DFT results

- ZrTiSnS6 [P3m1], neutral interstitial H atom, 36-atom cell: r2SCAN+D3(BJ) largest displacement of a host atom 0.143 Å
- ordered Cd0.2Hg0.4Zn0.4Se [F222], substitutional As on the Se site (next to 2 Hg and 2 Zn), 1 in 15: r2SCAN+D3(BJ) substitutional energy 1.68 eV
- ordered In0.875Ga0.125P0.875As0.125 [Pm], neutral In vacancy (site 6 of 7), 32-atom cell: hybrid DFT (HSE06) theoretical E_gap (HOMO-LUMO) 0.000 eV
- ordered Y2NiAl0.75Ga0.25 [I4/mmm]: DFT (r2SCAN) E_form -0.43 eV per atom
- Nb2Rh [I4/mcm], (101) surface, 4.0 Å film: vdW-DF-C09 average DOS within approximately ±0.2 eV of the Fermi level 1.211 states/eV per atom
- Pd5Au2Al [I4/mmm], neutral Al vacancy, 32-atom cell: DFT (r2SCAN) mean outward relaxation of the nearest neighbours around the defect 0.003 Å, largest displacement of a host atom 0.022 Å
- MoInO4 [Cmmm]: vdW-DF-C09 magnetic moment per atom 0.17 μ_B/atom
- TiRh5Zn2 [I4/mmm]: DFT (r2SCAN) mean atomic volume 13.7 Å³ per atom
- ordered In0.5Ga0.5S0.5Se0.5 [C2/m], neutral Ga vacancy, 24-atom cell, from the pure elements: r2SCAN+D3(BJ)-ATM formation enthalpy 3.19 eV
- (010) Li2PbO3 surface [C2/c], 9.3 Å film: DFT (LDA) (remark: doubtful: it includes the strain energy of another functional's geometry) surface energy σ 1.86 J m⁻²
- NaP, (001)-oriented film, about 10 Å thick: DFT (LDA) VBM depth below vacuum 2.88 eV
- In2Al5P3As4 [R3m], substitutional Sn on the P site (next to 4 Al), 1 in 9: DFT (LDA) theoretical largest Eg near the Fermi energy 0.904 eV, theoretical E_gap (HOMO-LUMO) 0.000 eV
- Hf4AuZn3 [Pmm2], neutral Hf antisite on the Zn site (site 1 of 3), 32-atom cell, from the pure elements: DFT (r2SCAN) formation enthalpy 1.53 eV
- Mn2PtAg [F222]: vdW-DF magnetic moment per atom 2.05 μ_B/atom
- (100) IrSnSe surface [P2_1/c], 11.8 Å film: mTASK EA 3.55 eV
- ordered Rb0.5K0.5MnF3 [I-42m]: DFT-PBEsol (remark: not the ground state) E_form -2.53 eV per atom